{"compound": "single Co adatom on one layer of pseudomorphic Zn on Cu(111)", "method": "transition-state theory on RPBE with r²SCAN+rVV10's prefactor", "remark": "not checked against measurements; the added element's arrangement is assumed; only a scale, as the barrier is under 3 kT", "per-path rate constant for hopping in the lowest-barrier direction at 25 °C [s⁻¹]": 6.6e+11, "per-path rate constant for hopping in the lowest-barrier direction at 100 °C [s⁻¹]": 8.8e+11, "per-path rate constant for hopping in the lowest-barrier direction at 250 °C [s⁻¹]": 1.2e+12, "per-path rate constant for hopping in the lowest-barrier direction at 400 °C [s⁻¹]": 1.5e+12}